## K16LiMgV8Mn6H48 in Fm-3m
r2SCAN+rVV10 results
total magnetic moment per atom: 0.5 Bohr magnetons per atom

## GaCl2F in C2/m
r2SCAN+rVV10 results
total magnetic moment per atom: 0.0 Bohr magnetons per atom